| Compound | Case | Functional | Remark | Core-level Rh 3d5/2 binding energy (from the Fermi level, calibrated to one measured line) [eV] | Core-level Rh 3d5/2 binding-energy shift (relative to the substrate's own line) [eV] | Initial-state part of the Rh 3d5/2 shift (relative to the substrate's own line) [eV] | Final-state (screening) part of the Rh 3d5/2 shift (relative to the substrate's own line) [eV] |
|---|---|---|---|---|---|---|---|
| bare (111)-oriented rhodium surface | surface Rh atom (bonded to 9 Rh, and to N of the adsorbate; 0.1 Å above the adsorbate-free surface's top heavy atom) beside intact adsorbed tBuNH2, coverage 1.01 per nm² | r²SCAN ΔSCF on r²SCAN+rVV10 geometries | its lab check passed, but had no case like this | 307.14 | -0.08 | -0.24 | 0.16 |